* ZrReSi (P-62m, #189): r²SCAN computed band gap 0.00 eV
* C13H12CuN2O8 (P-1, #2): r2SCAN+rVV10 mean Bader basin volume (N) 12.2 Å³, mean Bader basin volume (H) 4.1 Å³, mean Bader basin volume (Cu) 10.8 Å³, mean Bader basin volume (C) 8.6 Å³, mean Bader basin volume (O) 17.3 Å³